Simulation summary

compound & space group & system & functional & binding energy of the first direct exciton [eV] & n(589 nm) with excitonic effects & observed \\
\hline
rutile-type ZrO2 & P42/mnm & at 6 GPa & HSE06+BSE & 0.390 & 2.268 & ZrO2 (phase not stated) at ambient pressure: refractive index = 2.13 \\